Computed values

formula; symmetry; case; functional; remark; result
gas-phase protolysis Si(CH3)3(N(CH3)2) + HCOOH → Si(CH3)3(OCHO) + HN(CH3)2; -; -; r2SCAN-D4//ωB97X-D3(BJ); -; reaction enthalpy at 298 K -52.4 kJ/mol
product complex of the gas-phase reaction CoCp(CO)2 + Si(CH3)(OSiH3)3 → Co(CH3)(CO)2 + Si(OSiH3)3(cyclo[CHCHCHCHCH]); -; "singlet; second reactant: a molecular model of a methyl; surface modeled: a low-k organosilicate"; ωB97X-D3(BJ); -; "entropy at 298 K and 1 bar relative to the separated reactants -200.2 J/(mol K); total Hirshfeld charge on the first reactant's atoms 0.10 e"
monoclinic HfO2; P21/c, No. 14; B_Hf defect, 1E20 defects/cm3 of charge -1, B shifted off its lattice site (interstitial-like, adjacent vacancy), no phonon scattering by carriers, direction-averaged; PBEsol (partly with r2SCAN force constants) + T-matrix and Boltzmann transport; "the same calculation in r2SCAN missed its lab check on dopants that give free carriers; the defect's scattering is probably a little low; the host's anharmonic force constants fit less well than usual"; "lattice thermal conductivity at 200 K 13.9 W/(m K); lattice thermal conductivity at 400 K 7.70 W/(m K); lattice thermal conductivity at 600 K 5.52 W/(m K)"
gaseous GaHMe2; -; name: hydridodimethylgallium; ωB97X-D3(BJ); -; zero-point energy 2.122 eV
Ga2O3 in the amorphous phase; -; "O atom (neighbours Ga at 1.87 Å (which has 4 O), Ga at 1.90 Å (4 O), Ga at 1.92 Å (4 O); 2.81 Å from the defect) at an O vacancy (charge 0; the missing O was bonded to 3 Ga; nearest metals Ga at 1.5 Å, Ga at 1.6 Å, Ga at 2.2 Å, Ga at 3.4 Å and Ga at 3.5 Å)"; LAK with a full core hole on r2SCAN geometries; "such values missed their lab check; a learned potential made the glass"; "shift of the onset of the O K-edge absorption (relative to the same atom without the defect) 0.14 eV; shift of the centroid of the O K-edge absorption (relative to the same atom without the defect) -0.01 eV"
two H at a single O vacancy site in amorphous In Ga Zn oxide with In, Ga and Zn in the atomic ratio 5:1:3; -; mean across sites; DD-PBE0 + transition-state theory with r2SCAN prefactors; "a learned potential made the glass; not checked against measurements; a larger cell would probably lower r2SCAN's barrier at most sites"; "log10 of the lowest-barrier hop's rate per second (charge 0, from two H on metals to H2, at 100 °C) -2.0; log10 of the lowest-barrier hop's rate per second (charge 0, from two H on metals to H2, at 250 °C) 2.4; log10 of the lowest-barrier hop's rate per second (charge 0, from two H on metals to H2, at 400 °C) 4.8"
dissociation of an isolated SiFI3 molecule into SiFI2 and I⁻ upon capture of a free electron; -; -; ωB97M-V//ωB97X-D3(BJ); not checked against measurements; thermochemical threshold energy at 0 K 0.04 eV
In-Zn-O in the amorphous phase (In:Zn at. ratio 1:1); -; "O atom (neighbours Zn at 1.85 Å (which has 4 O), In at 2.13 Å (6 O), In at 2.19 Å (6 O); 3.82 Å from the defect) at an O vacancy (charge 0; the missing O was bonded to 4 In; nearest metals In at 1.7 Å, In at 2.2 Å, In at 2.3 Å, In at 2.6 Å and Zn at 3.1 Å)"; HSE06 ΔSCF on r2SCAN geometries; "not checked against measurements; a learned potential made the glass; includes a lasting rearrangement of the glass"; core-level O 1s binding-energy shift (relative to its element's mean in the defect-free film) -0.54 eV
second intermediate in the aqueous cleavage of the Si-O bond of Si(OSiH3)2(OH)-OSiH3 (a cluster model of SiO2) by water (helped by H2SO4); -; "3 further explicit waters, etchant at 1 mol/L, its parts already together, associative path; at this point: adduct"; ωB97M-V/SMD//B3LYP-D4; -; "Si-O Wiberg bond order (bond to the leaving group) 0.40; intrinsic atomic orbital charge on the central Si 1.89 e; intrinsic atomic orbital charge on the leaving O -0.85 e"
HCl-induced Ge–O bond rupture in the germanium model cluster GeH2(GeH3)–OH in aqueous media; -; associative mechanism, 3 additional explicit waters, preformed etchant complex at 1 mol/L; ωB97M-V/SMD//B3LYP-D4; this method missed its lab check; "Gibbs energy of the reactant complex relative to the separated reactants (25 °C) 9.1 kJ/mol; Gibbs energy of the first transition state relative to the separated reactants (Ge-Cl forms and 2 H transfers, 25 °C) 23.8 kJ/mol; Gibbs energy of the intermediate relative to the separated reactants (adduct, 25 °C) -8.2 kJ/mol; Gibbs energy of the product complex relative to the separated reactants (25 °C) -7.3 kJ/mol"
tetragonal (P42/nmc) Hf0.75Zr0.25O2 with uncompensated O vacancies on 4.69% of the O sites; -; stress-free, Hf24Zr8O61 SQS supercell, one configuration; LDA; not checked against measurements; mean optical permittivity 6.16
MgO; Fm-3m; F on O's site next to a vacancy of Mg, in its lowest form at each charge; DD-r2SCAN; "the supercell may bias an open shell's anisotropy; not checked against measurements"; "slope of the formation energy with tensile biaxial strain in the (001) plane (charge +1, Fermi level at the valence band top, minimum over orientations) -76 meV/%; slope of the formation energy with tensile biaxial strain in the (001) plane (charge +1, Fermi level at the valence band top, maximum over orientations) -33 meV/%; slope of the formation energy with tensile strain under uniaxial stress along [110] (charge +1, Fermi level at the valence band top, minimum over orientations) -35 meV/%; slope of the formation energy with tensile strain under uniaxial stress along [110] (charge +1, Fermi level at the valence band top, maximum over orientations) -15 meV/%"
AlCo; Pm-3m, No. 221; B_i defect, B at the most stable site, with 2 Co and 4 Al neighbors, relative to α-rhombohedral boron; PBEsol on rescaled r2SCAN geometries; "not checked against measurements; run without spin, though r2SCAN would give the crystal moments"; solution energy (without zero-point energy) 3.21 eV
W(110) (clean surface); -; "MoCl5 adsorbed on a full inhibitor layer of tris(dimethylamino)(methyl)silane (bound by SiMe(NMe2)3 → SiC5H15N2* + C2H6N*; 1.3 per nm²), less one molecule per cell,, lateral cell area: 1.48 nm²"; r2SCAN+rVV10; not checked against measurements; molecular adsorption energy (negative if bound) -6.91 eV
InGaZnO4 (amorphous, low density, 5.24 g/cm³); -; O atom (bonded to 2 Ga and 1 Zn at 1.81 to 1.95 Å), sample 1, generated by quenching, no defect introduced; HSE06 on r2SCAN geometries; "such values missed their lab check; a learned potential made the glass"; quadrupole coupling C_Q of ¹⁷O 5.37 MHz
pair of neutral Be and Zn atoms in vacuum; -; head-on approach along the lowest potential curve found, at the stated c.m. energy; scalar-relativistic ωB97M-V; not checked against measurements; "distance of closest approach (at 1000 eV) 0.2985 Å; distance of closest approach (at 3000 eV) 0.1814 Å"
SiO2 (amorphous, 4.1 surface OH per nm²); -; "surface O atom (bonded to Si, and to Hf of the adsorbate; 0.5 Å below the adsorbate-free surface's top heavy atom; one of 3 alike) beside the adsorbed product of the step O-H* + (O)2HfCl2* → (O)3HfCl* + HCl (earlier: HfCl4 binds at O-H and loses Cl as HCl, then the grafted group loses Cl as HCl to another O-H), adsorbed at an areal density of 0.69/nm²"; r2SCAN on r2SCAN+rVV10 geometries; "one small patch, and a learned potential made the glass; the surface is metastable, as it has a lower form; the product may have lower forms"; "Bader charge of O (ground state) -1.45 e; Bader charge of O (with the core hole, counting its charge) -0.82 e; range of the initial-state O 1s shifts over the like atoms (highest less lowest) 0.11 eV"
hydroxylated monoclinic ZrO2(-111), with 4.5 bridging OH per nm²; -; "reaction Ru(chd)(CO)3 → RuC9H8O3* (in which its C bonds to the surface's O; Ru(chd)(CO)3 = tricarbonyl(1,3-cyclohexadiene)ruthenium), 1.33 nm² cell"; optB88-vdW//r2SCAN+rVV10; not checked against measurements; reaction energy (from the separated reactants to the adsorbed products) -0.35 eV
ZrHfO4; Pc, No. 7; Al_Zr defect, polar orthorhombic phase, Hf and Zr in alternate (001) planes, charge 0, spin 1/2, about C1 symmetry, nucleus: Zr with 7 O at 2.00 to 2.47 Å, 2.47 Å from the atom with the most spin; HSE06; a lower, rearranged state exists; "quadrupole coupling eQVzz/h of ⁹¹Zr -39.8 MHz; field-gradient asymmetry η 0.65; net spin on the atom (in its Voronoi cell) -0.008 electrons; net s spin on the atom (in its PAW sphere) -0.001 electrons; net d spin on the atom (in its PAW sphere) -0.005 electrons"
Al2Pt; Fm-3m, No. 225; N_i defect, most favorable position, N surrounded by 4 Al and 1 Pt atoms, with respect to N in gaseous N2; r²SCAN; "not checked against measurements; a lower, broken-up form of the interstitial isn't counted"; "solution energy (without zero-point energy) 1.20 eV; solution energy (with zero-point energy) 1.21 eV"
first Si-N cleavage intermediate (silicon nitride cluster model Si(OH)3-NHSiF3, etching species OH⁻, aqueous); -; "3 further explicit waters, etchant at 1 mol/L, associative path; at this point: adduct"; B3LYP-D4/C-PCM; -; Si-N distance (bond to the leaving group) 1.865 Å
wurtzite AlN with 4.17% Yb on the cation sublattice; -; cell and ions relaxed to zero stress, one Al46Yb2N48 SQS cell, single ferroelectric domain; r2SCAN+rVV10; not checked against measurements; "piezoelectric constant e33 1.59 C/m²; piezoelectric constant e31 -0.62 C/m²; piezoelectric constant e15 -0.33 C/m²; piezoelectric constant e31,f of a clamped film -1.12 C/m²"
single-layer SnSe with the SnS-type structure; -; paraelectric structure with the lattice parameters of the polar phase, at a biaxial strain of +4%; HSE06 on r2SCAN+rVV10 geometries; not checked against measurements; energy relative to the polar form 180.12 meV per 4-atom cell
diamond cubic Si; Fd-3m, No. 227; C_Si-Zn_Si complex, charge 0, spin 1, about C3v symmetry, nucleus: Si with 4 Si at 2.35 to 2.37 Å, 2.35 Å from the atom with the most spin, mean of 3 alike; PBEsol on HSE06 geometries; -; net spin on the atom (in its Voronoi cell) 0.012 electrons
the aqueous cleavage of the Ge-Si bond of GeH(SiH3)F-SiH3 (a cluster model of SiGe) by water; -; 3 further explicit waters, in pure water, associative path; PBE0-D3(BJ)/SMD//B3LYP-D4; "this method missed its lab check; no saddle was found, so a constrained structure stands in for it"; Gibbs energy of the first transition state relative to the separated reactants (Ge-O forms, 25 °C) 28.2 kJ/mol
Cl/Ge(001)-(2×1); -; reaction H(g) + Cl* → HCl(g) (abstraction by a radical) at a surface Ge atom, 2.56 nm² slab cell; r2SCAN+rVV10; -; "zero-point correction to the activation barrier (from the adsorbed state) -0.01 eV; zero-point correction to the transition-state energy (relative to the separated reactants) 0.02 eV; zero-point correction to the adsorption energy before reaction 0.03 eV; zero-point correction to the reaction energy (from the separated reactants to the separated products) 0.15 eV"
gaseous W(C2Me2)(CO)4⁺; -; cation of: (2-butyne)tetracarbonyltungsten; ωB97M-V//ωB97X-D3(BJ); -; ground-state spin multiplicity 2
wurtzite GaN with 4.17% B on the cation sublattice; -; (0001) film, +3% biaxial strain, one Ga46B2N48 SQS, single-domain; r2SCAN+rVV10; -; "clamped-ion piezoelectric constant e33 -0.75 C/m²; internal-strain part of the piezoelectric constant e33 1.88 C/m²; clamped-ion elastic constant C33 433 GPa"
formation of [Cr(CH3N5)(OH)(H2O)4]²⁺ from [Cr(H2O)6]³⁺ and CH2N5⁻ in aqueous solution with release of H2O; -; ligand, in any protonation state: 5-aminotetrazolate; ωB97M-V/C-PCM//B3LYP-D4 with no outer waters; the same calculation in ωB97M-V/SMD missed its lab check; log10 of the binding constant at 25 °C 25.3
bulk SiGe (F-43m) in which 3.12% of the silicon sites are occupied by thallium (impurity density 7.3×10²⁰ cm⁻³); -; chemically ordered alloy, periodic neutral impurities, r2SCAN lattice of the undoped host, spin-orbit coupling neglected; HSE06 on r2SCAN geometries; not checked against measurements; "number of free holes per dopant 1; computed band gap of the undoped host 1.091 eV"
α-Al2O3; -; Si_Al-H_i complex, minimum-energy configuration at every charge state; HSE06; "the pair may not be bound; not checked against measurements"; "transition level above the valence band top at a hydrostatic volume change of -1.5% (+2/0) 5.108 eV; transition level above the valence band top at a hydrostatic volume change of +1.5% (+2/0) 4.988 eV; transition level above the valence band top at -2% biaxial strain in the (001) plane (+2/0) 5.283 eV; transition level above the valence band top at +2% biaxial strain in the (001) plane (+2/0) 4.625 eV; transition level above the valence band top at -1% strain under uniaxial stress along [100] in the most favourable orientation (+2/0) 5.065 eV; transition level above the valence band top at +1% strain under uniaxial stress along [100] in the most favourable orientation (+2/0) 4.934 eV"
a-In–Ga–Zn–O with cation ratio In:Ga:Zn = 10:1:1; -; In atom (bonded to 6 O at 2.06 to 2.43 Å), sample 1, generated by quenching, no defect introduced; r2SCAN with semicore states; "such values missed their lab check, which had only other elements; a learned potential made the glass"; quadrupole coupling C_Q of ¹¹⁵In -197 MHz